First-principles data

Within HSE06, C26H24Cl6Ga2P2 in P-1 is found to have a calculated direct band gap of 4.88 eV and a bandgap calculated with spin–orbit coupling (SOC) of 4.84 eV. Within HSE06, Cu3Fe4P6O24 in P-1 is found to have a calculated direct band gap of 3.54 eV. Within HSE06, Cs2PbCl6 in Fm-3m is found to have a calculated direct band gap of 2.43 eV, a bandgap calculated with spin–orbit coupling (SOC) of 2.44 eV and a calculated lowest direct bandgap including spin-orbit interaction of 2.44 eV. Within HSE06, C16H12CdN2O8 in P2/c is found to have a calculated direct band gap of 3.95 eV and a bandgap calculated with spin–orbit coupling (SOC) of 3.95 eV. Within r2SCAN, CdPbAg2F6 in P21/c is found to have a calculated direct band gap of 3.28 eV and a bandgap calculated with spin–orbit coupling (SOC) of 3.11 eV. Within HSE06, C25H28O4 in P1 is found to have a calculated direct band gap of 4.41 eV and a bandgap calculated with spin–orbit coupling (SOC) of 4.33 eV. Within r2SCAN+rVV10, C22H27CoO6Ti in P1 is found to have a calculated direct band gap of 2.21 eV. Within r2SCAN+rVV10, LuCsPo2 in R-3m is found to have a calculated direct band gap of 1.71 eV and a bandgap calculated with spin–orbit coupling (SOC) of 0.53 eV. Within HSE06, C10H10O4 in P-1 is found to have a calculated direct band gap of 2.45 eV and a bandgap calculated with spin–orbit coupling (SOC) of 2.45 eV. Within HSE06, LaSe2H2Cl in P21/m is found to have a calculated direct band gap of 3.06 eV and a bandgap calculated with spin–orbit coupling (SOC) of 3.03 eV. Within HSE06, Cu3P4O14 in P21/c is found to have a calculated direct band gap of 0.35 eV. ferruccite (sodium tetrafluoroborate) was studied in HSE06, where its calculated direct band gap equals 10.80 eV and its bandgap calculated with spin–orbit coupling (SOC) equals 10.54 eV. Within HSE06, GaCd2LiSe4 in I-4 is found to have a calculated direct band gap of 2.29 eV, a bandgap calculated with spin–orbit coupling (SOC) of 2.15 eV and a calculated lowest direct bandgap including spin-orbit interaction of 2.15 eV. Within HSE06, KCsSiOS2 in P-1 is found to have a calculated direct band gap of 4.74 eV and a bandgap calculated with spin–orbit coupling (SOC) of 4.51 eV. HfInAg3Te4 in P-43m was studied in HSE06, where its calculated direct band gap equals 2.07 eV, its bandgap calculated with spin–orbit coupling (SOC) equals 2.04 eV and its calculated lowest direct bandgap including spin-orbit interaction equals 2.04 eV. Within r2SCAN+rVV10, Ga2AgCsI8 in P-3 is found to have a calculated direct band gap of 2.39 eV and a bandgap calculated with spin–orbit coupling (SOC) of 2.18 eV. Within HSE06, BiAcLiH in P3m1 is found to have a calculated direct band gap of 1.75 eV, a bandgap calculated with spin–orbit coupling (SOC) of 1.21 eV and a calculated lowest direct bandgap including spin-orbit interaction of 1.42 eV. Be2TeSe in I-42d was studied in HSE06, where its calculated direct band gap equals 2.95 eV, its bandgap calculated with spin–orbit coupling (SOC) equals 2.74 eV and its calculated lowest direct bandgap including spin-orbit interaction equals 2.74 eV. C6H11N3O6 in P-1 was studied in r2SCAN+rVV10, where its calculated direct band gap equals 3.22 eV. OsCs2OCl5 in I4mm was studied in HSE06, where its calculated direct band gap equals 1.94 eV. RbNaNiP2 in Cmcm was studied in HSE06, where its calculated direct band gap equals 1.90 eV and its bandgap calculated with spin–orbit coupling (SOC) equals 1.76 eV. GaLiNaBr3 in P21/m was studied in HSE06, where its calculated direct band gap equals 4.03 eV and its bandgap calculated with spin–orbit coupling (SOC) equals 3.96 eV. MoTe2O7 in P21/c was studied in HSE06, where its calculated direct band gap equals 4.10 eV, its bandgap calculated with spin–orbit coupling (SOC) equals 4.02 eV and its calculated lowest direct bandgap including spin-orbit interaction equals 4.08 eV. Ca(OH)Br in C2/m was studied in HSE06, where its calculated direct band gap equals 5.96 eV and its bandgap calculated with spin–orbit coupling (SOC) equals 5.89 eV.